Calculations on Y3ScO6 (space group R-3) (-1% uniaxial strain along [11-20]) with HSE06 hybrid DFT yield a calculated smallest direct gap of 6.200 eV.
Calculations on Hf1 S2 Se2 Te2 Zr2 (space group Cm) with SCAN+rVV10 yield a near-Fermi-level density of states (DOS, window half-width ≈ 0.4 eV) of 0.176 states/eV per atom and a mixing energy relative to Hf₃S₂Se₂Te₂ and Zr₃S₂Se₂Te₂ in the C2/m structure of -3.726 meV per atom.
Calculations on Ga2 Sc1 Zn1 (space group R3̄m) with MS2 (remark: doubtful: it includes the strain energy of another functional's geometry) yield a formation energy from the elements of -0.36 eV per atom.
Calculations on Pt3 S1 Se5 (space group R3) with r²SCAN+D3(BJ) yield a volume per atom of 20.7 Å3/atom.
Calculations on Al1 Ga2 In2 N5 (space group R3m) with DFT (PBEsol) yield a volume per atom of 12.8 Å3/atom.
Calculations on N2 Sc1 Y1 (space group P3m1) with DFT (PBEsol) yield a formation energy from the elements of -1.90 eV per atom.
Calculations on Lu1 N3 Zr2 (space group I4/mmm) with DFT (PBEsol) yield a formation energy from the elements of -1.95 eV per atom.
With r²SCAN+D3(BJ), we obtain for Cl6 Mg1 Rb1 Rh1 (space group P312) (remark: without LO-TO splitting) a highest-frequency Γ mode without LO–TO splitting of 339 cm⁻¹.